First-principles data

Calculations on Mg₃Cd₃S₄Se₂ in Cm (sheared by +2.25% between the [010] and [001] axes) with SevenNet-l3i5+D3(BJ) (machine-learned potential) yield an energy relative to the unstrained cell of 1.010 meV/atom and a shear stress of 0.733 GPa.

With LDA, we obtain for ordered Si₀.₅Ge₀.₅ in R3̄m (+3% biaxial strain parallel to (101̄0), zero out-of-plane strain) an energy relative to the unstrained cell of 23.13 meV/atom and a mean in-plane stress, positive in tension of 5.530 GPa.

Calculations on RuNiSi2 in P21 (+0.8% uniaxial strain along [001]) with PBEsol yield an energy relative to the unstrained cell of 0.550 meV/atom and a uniaxial stress, positive in tension of 1.942 GPa.

Calculations on rhombohedral barium titanate (uniaxial [0001] strain of -1.5%) with rigid-ion Morse (force field) (remark: doubtful) yield an energy relative to the unstrained cell of 2.860 meV/atom and a uniaxial stress, positive in tension of -4.756 GPa.

Calculations on Hf2ZrCN2 in C2 (-1.2% biaxial strain in the (001) plane) with SevenNet-0 (machine-learned potential) yield an energy relative to the unstrained cell of 4.197 meV/atom and a mean in-plane stress, positive in tension of -4.660 GPa.

Calculations on wurtzite ZnSe in P63mc (+1% biaxial strain in the (0001) plane) with r2SCAN (remark: doubtful: it includes the strain energy of another functional's geometry) yield an energy relative to the unstrained cell of -0.582 meV/atom.

Calculations on zinc-blende cadmium selenide (uniaxial [110] strain of -1%) with PBE yield an energy relative to the unstrained cell of 0.396 meV/atom and a uniaxial stress, positive in tension of -0.419 GPa.

With GFN1-xTB (tight binding), we obtain for 3C-silicon carbide in F4̄3m (-3% isotropic strain within the (110) plane) an energy relative to the unstrained cell of 30.65 meV/atom and a mean in-plane stress, positive in tension of -15.02 GPa.

With PET-MAD-S 1.6 (machine-learned potential), we obtain for Cu₂InGaO₄ in P2/m (uniaxial [100] strain of -2%) an energy relative to the unstrained cell of 2.654 meV/atom and a uniaxial stress, positive in tension of -3.480 GPa.

With r2SCAN, we obtain for aluminum nitride in Fm3̄m (+1.6% biaxial strain parallel to (111), zero out-of-plane strain) an energy relative to the unstrained cell of 9.634 meV/atom and a mean in-plane stress, positive in tension of 11.65 GPa.

Calculations on CdHgZn₂S₄ in P3m1 (+2% biaxial strain parallel to (0001), zero out-of-plane strain) with PBE yield an energy relative to the unstrained cell of 6.621 meV/atom and a mean in-plane stress, positive in tension of 2.357 GPa.

With PBE, we obtain for Nb₂WTiO₈ in Pm (+1.6% isotropic strain within the (001) plane) (remark: doubtful) an energy relative to the unstrained cell of 4.717 meV/atom.

With PET-OMAD-S+D3(BJ) (machine-learned potential), we obtain for WMoS4 in P-6m2 (+3% biaxial strain in the (0001) plane) an energy relative to the unstrained cell of 27.23 meV/atom and a mean in-plane stress, positive in tension of 8.417 GPa.

With SevenNet-0 (machine-learned potential), we obtain for Ba₂LaRuO₆ in P1̄ (uniaxial [100] strain of -1%) an energy relative to the unstrained cell of 0.436 meV/atom and a uniaxial stress, positive in tension of -0.883 GPa.

Calculations on ordered Mg₀.₂Zn₀.₈O in P3m1 (+1% biaxial strain parallel to (0001), zero out-of-plane strain) with PBEsol yield an energy relative to the unstrained cell of 2.042 meV/atom and a mean in-plane stress, positive in tension of 3.101 GPa.

With PET-OMat-S (machine-learned potential), we obtain for sarcopside-type Ni3P2O8 in P21/c (+2% uniaxial strain along [010]) an energy relative to the unstrained cell of 2.427 meV/atom and a uniaxial stress, positive in tension of 3.538 GPa.